First-principles data

formula; case; theory; remark; result
α-cristobalite SiO2(101) with 4.9 single silanols per nm²; "band of the Si-O stretch of OH bonded to Si (mixed with the bend of OH bonded to Si; one mode per cell) at the reacting site after the step Hf-O-H* + SiH3(NiPr2) → Hf-O-SiH3* + HNiPr2 (earlier: HfCl4 binds at O-H and loses Cl as HCl, then H2O replaces the grafted group's Cl with OH, releasing HCl (three times)), 1.6 nm² cell"; rev-vdW-DF2; "such values missed their lab check in r2SCAN+rVV10; the product may have lower forms"; harmonic frequency 902 cm^-1
GaN(10-10) surface with each top-layer Ga capped by one OH and each top-layer N by one H; band of the O-H stretch of weakly hydrogen-bonded OH bonded to Ga (6 modes per cell), in-plane cell area of 1.0 nm²; r2SCAN+rVV10; -; "intensity-weighted mean harmonic frequency 3707 cm^-1; harmonic vibrational frequency upon H-to-D isotopic substitution 2699 cm^-1"
Si(001)-2×1 with adsorbed H on all spectator sites; "band of the twist of SiH2 bonded to Ge and Si (mixed with the rock of SiH3 bonded to Si; wag of SiH2 bonded to Ge and Si; one mode per cell) at the reacting site after the step Si2H6(g) → Si2H5* + H* (at the two atoms of one dimer (bare Si and bare Ge)), in-plane cell area of 2.4 nm²"; rev-vdW-DF2; the product may have lower forms; harmonic frequency 639 cm^-1
clean Si0.5Ge0.5(001)-2×1; band of the bend of SiH bonded to two Ge and Si (2 modes per cell) at the reacting site after the step SiH2Cl2(g) → SiHCl2* + H* (at the two atoms of one dimer (bare Si and bare Si)), in-plane cell area of 2.5 nm²; rev-vdW-DF2; the product may have lower forms; intensity-weighted mean harmonic frequency 579 cm^-1
AlN(0001) with NH2 and NH3 coadsorbed in a 3:1 ratio and occupying all top-layer Al sites; "band of the rock of NH2 bonded to Al (the 3rd highest in wavenumber of 3 such; 2 modes per cell), in-plane cell area of 1.0 nm²"; PBEsol; the slab has an unscreened polarization field; intensity-weighted mean harmonic frequency 726 cm^-1
clean Si0.75Ge0.25(001)-2×1; "band of the rock of SiH2 bonded to two Si (mixed with the wag of H bonded to two Si; motion of the slab's own bonds; the higher in wavenumber of 2 such; one mode per cell) at the reacting site after the step Si2H6(g) → Si2H5* + H* (at the two atoms of one dimer (bare Si and bare Si)), 2.4 nm² cell"; r2SCAN+rVV10; the product may have lower forms; harmonic frequency 489 cm^-1
corundum (aluminum(III) oxide); interstitial hydrogen atom adjacent to an oxygen-site vacancy, charge -3, C1 symmetry, local vibrational mode: the highest of 3; HSE06 at r2SCAN's lattice; -; harmonic vibrational frequency 1956 cm^-1
β-Si3N4(0001) surface terminated with 6.0 NH2 and 6.0 NH per nm²; band of the scissor of NH2 bonded to Si (3 modes per cell) at the reacting site after the step N-H* + Hf(NMe2)4 → N-Hf(NMe2)3* + HNMe2, in-plane cell area of 1.5 nm²; r2SCAN+rVV10; "such values missed their lab check in r2SCAN+rVV10; the product may have lower forms"; "intensity-weighted mean harmonic frequency 1546 cm^-1; harmonic vibrational frequency upon H-to-D isotopic substitution 1151 cm^-1"